DFT results

According to r²SCAN, MgFe2O3 (magnesium iron oxide) [C2/m] (remark: not the ground state) has a shortest Fe nearest-neighbour distance of 2.131 Å and a distance from iron to the furthest atom in its first coordination sphere of 2.163 Å.